Computed values

| Crystal | System | Method | Remark | Result |
|---|---|---|---|---|
| atomic F adsorbed on hydroxylated wurtzite ZnO(10-10), with 3.0 terminal OH, 3.0 bridging OH and 3.0 H2O per nm² | adsorbate surface density 0.75 × 10¹⁸ m⁻² | r²SCAN+rVV10 | a self-trapped state could be lower; the gap nearly closes, so it's sensitive to the cell and method | shortest F_ads–Zn_surf bond distance 1.99 angstrom |
| ClF3 on an initially clean, non-crystalline InGaZnO4 surface | molecular adsorption, coverage 0.86 nm⁻² | r²SCAN+rVV10 | partly dissociated, with a bond stretched by over 18%; one small patch, and a learned potential made the glass; at best metastable, as a reacted form is lower in r2SCAN+rVV10 | shortest F_ads–Zn_surf bond distance 1.97 angstrom; maximum adsorption-induced Cl–F bond length change 0.332 angstrom |